Computed values

displacement of H2O from neutral [WF6(H2O)] by F⁻ in water to give the [WF7]⁻ anion | ωB97M-V/SMD//B3LYP-D4 with no outer waters (remark: this method missed its lab check; the method's mean absolute error on like measurements is 8.1 log units) | log₁₀ K_bind (25 °C) 24.6 | standard reaction Gibbs energy at 25 °C -140.4 kJ mol⁻¹
the aqueous equilibrium [Ni(H2O)6]²⁺ + SO3²⁻ ⇌ [Ni(SO3)(H2O)5] + H2O, ligand, in any protonation state: sulfite | PBE0-D3(BJ)/SMD//B3LYP-D4 with 12 explicit outer waters (remark: the same calculation in ωB97M-V/SMD missed its lab check; the method's mean absolute error on like measurements is 2.2 log units) | log₁₀ K_bind (25 °C) 8.2
aqueous equilibrium [Y(H2O)8]³⁺ + C6H5O7³⁻ ⇌ [Y(C6H5O7)(H2O)5] + 3 H2O, ligand, in any protonation state: citrate | r2SCAN-D4/SMD//B3LYP-D4 with 12 explicit outer waters (remark: the same calculation in ωB97M-V/SMD missed its lab check; the method's mean absolute error on like measurements is 1.9 log units) | log₁₀ K_bind (25 °C) 14.8
solution equilibrium F^- + [Co(H2O)6]^3+ <=> [CoF(H2O)5]^2+ + H2O with water as the solvent | PBE0-D3(BJ)/SMD//B3LYP-D4 with 12 explicit outer waters (remark: the same calculation in ωB97M-V/SMD missed its lab check; the method's mean absolute error on like measurements is 2.2 log units) | log₁₀ K_bind (25 °C) 4.6